Calculated properties

Q: What does PBEsol (partly with r2SCAN force constants) + T-matrix give for the Cu interstitial in cubic GaAs (charge +1) (remark: not checked against measurements; the defect's scattering is probably a little low; a charged defect's resonance can depend on the cell's size; rough, as an atom is too loosely held to be harmonic; rough, as it relaxed to another structure than r2SCAN's; that move may be an artifact of one k-point)?
A: The lowest-lying phonon scattering resonance frequency, phase-shift derived, sharp or broad is 1.2 THz.

Q: What does PBEsol (partly with r2SCAN force constants) + T-matrix give for a vacant In lattice site in bixbyite In2O3 (S6-symmetric In site, charge -3) (remark: not checked against measurements; the defect's scattering is probably a little low; a charged defect's resonance can depend on the cell's size; a lower structure may have been missed; this charge state may not be the stable one)?
A: The lowest-lying phonon scattering resonance frequency, phase-shift derived, sharp or broad is 3.7 THz.